Simulation summary

r2SCAN gives orthorhombic Cs3H2F (#71) (+1.5% equibiaxial strain in (001)) (remark: without LO-TO splitting) a top zone-centre optical mode of 608 1/cm.
r²SCAN+D3(BJ) gives Ti4S5Te3 (P3m1) (+2.4% uniaxial strain along [11-20], other dimensions held) (remark: without LO-TO splitting) a top zone-centre optical mode of 360 1/cm.
MACE-MPA-0 (machine-learned potential) gives orthorhombic W2NbZrN2 (#38) (remark: without LO-TO splitting) a top zone-centre optical mode of 458 1/cm.
r²SCAN+rVV10 gives monoclinic Pb2Sn2S2TeSe (#6) (uniaxial strain ∥ [100]: +2.4%, transverse dimensions constant) (remark: without LO-TO splitting) a top zone-centre optical mode of 268 1/cm.
HSE06 gives rhombohedral Au3Ba (#166) (remark: without LO-TO splitting) a top zone-centre optical mode of 125 1/cm.
PBEsol gives HfFeNiSi2 (I-4m2) (-0.8% uniaxial strain along [001]) (remark: without LO-TO splitting) a top zone-centre optical mode of 535 1/cm.
PET-OMat-S+D3(BJ) (machine-learned potential) predicts that rhombohedral H3SBr (#160) (remark: without LO-TO splitting) has a top zone-centre optical mode of 2096 1/cm.
PBEsol predicts that trigonal SnSrP2O8 (#147) (remark: without LO-TO splitting) has a top zone-centre optical mode of 1161 1/cm.
PET-OMat-S (machine-learned potential) predicts that orthorhombic Rh2La2Sb (#71) (remark: without LO-TO splitting) has a top zone-centre optical mode of 154 1/cm.
r²SCAN+D3(BJ) gives monoclinic Pt2TiS3Se3 (#8) (-0.75% equibiaxial strain in (001)) (remark: without LO-TO splitting) a top zone-centre optical mode of 403 1/cm.
PBEsol predicts that rhombohedral HfCdN2 (#166) (+1.6% biaxial (0001) strain at constant perpendicular cell length) (remark: without LO-TO splitting) has a top zone-centre optical mode of 572 1/cm.
BEEF-vdW predicts that tetragonal In2AuAsTe2 (#119) (remark: without LO-TO splitting) has a top zone-centre optical mode of 187 1/cm.
r2SCAN gives monoclinic Ga3In2As4Sb (#8) (keeping the In2Al3As4Sb lattice) (remark: without LO-TO splitting) a top zone-centre optical mode of 252 1/cm.
HSE06 gives RuPt (P4/nmm) (remark: without LO-TO splitting) a top zone-centre optical mode of 254 1/cm.
PBEsol predicts that BeCdGeS3O (P1) (-1% biaxial strain in the (010) plane) (remark: without LO-TO splitting) has a top zone-centre optical mode of 803 1/cm.
GAM gives cubic TaAlPb2O6 (#225) (remark: without LO-TO splitting) a top zone-centre optical mode of 763 1/cm.
SevenNet-0 (machine-learned potential) gives Sc4Au6CuAg (I4mm) (remark: without LO-TO splitting) a top zone-centre optical mode of 198 1/cm.
SevenNet-0 (machine-learned potential) predicts that WAl (P4/mmm) (remark: without LO-TO splitting) has a top zone-centre optical mode of 291 1/cm.
r²SCAN+D3(BJ) predicts that monoclinic MgNaRbO2 (#15) (remark: without LO-TO splitting) has a top zone-centre optical mode of 586 1/cm.
PBEsol predicts that tetragonal Al3NiCo2 (#123) (remark: without LO-TO splitting) has a top zone-centre optical mode of 391 1/cm.
HSE06 gives tetragonal AlGaNAs (#115) (remark: without LO-TO splitting) a top zone-centre optical mode of 576 1/cm.
PET-OMAD-S (machine-learned potential) predicts that Cd4ZnS3Se2 (R3m) (remark: without LO-TO splitting) has a top zone-centre optical mode of 314 1/cm.
PBEsol gives monoclinic AgY2NaSe4 (#10) (under 4 GPa pressure) (remark: without LO-TO splitting) a top zone-centre optical mode of 231 1/cm.
HSE06 predicts that trigonal Sn5Si2C (#156) (under 8 GPa pressure) (remark: without LO-TO splitting) has a top zone-centre optical mode of 753 1/cm.